| formula | space group | case | method | frequency of the lowest Γ-point optical mode (negative values denote imaginary frequencies) [cm^-1] |
|---|---|---|---|---|
| MnFeO3 | R3c | - | PET-OMat-S (machine-learned potential) | -466.2 |
| IrCoNi2Si8 | P2/m | - | SevenNet-l3i5 (machine-learned potential) | 59.01 |
| alpha-GeTe | R3m | at 6 GPa | r2SCAN meta-GGA | 81.86 |
| BaSc2HfO6 | P4/mmm | - | MACE-MPA-0 (machine-learned potential) | -251.9 |
| HfZrTiS6 | P3m1 | - | MACE-MPA-0 (machine-learned potential) | 35.53 |
| 1T-HfSe2 | P-3m1 | -1% biaxial strain in the (0001) plane | PBE+D3(BJ) | 98.32 |
| Ni2AlSb | P4mm | - | DFT (PBE) | 103.8 |
| Zn2AsBr | R3m | +2.25% [11-20] uniaxial strain, lateral dimensions fixed | DFT-LDA | 39.90 |
| HfNb2N3 | C2/m | - | SevenNet-l3i5 (machine-learned potential) | 76.51 |
| ordered Sn0.25Si1.25Ge0.5C | P3m1 | - | PET-OMAD-S (machine-learned potential) | 52.45 |
| Li3In | Pm-3m | - | DFT (PBE) | 183.8 |
| WSMoO9 | P2/m | - | PET-OMat-S (machine-learned potential) | -707.6 |
| NaSrP | P-62m | - | DFT (PBE) | 86.08 |
| GaAlPSb | Pmm2 | -2% biaxial strain in the (010) plane | DFT (PBEsol) | 65.87 |
| WSeO6 | P4mm | - | PET-OMAD-S (machine-learned potential) | -175.0 |
| Ga3PAs2 | Cm | -2% axial strain in the [010] direction | DFT (PBE) | 64.41 |